DFT results

MnIrNiAl (Pmmm)
functional: DFT (LDA)
formation energy from the elements: -0.36 eV per atom

Ru3Cu7 (Cm)
functional: DFT-r2SCAN
remark: doubtful: it includes the strain energy of another functional's geometry
formation energy from the elements: 0.19 eV per atom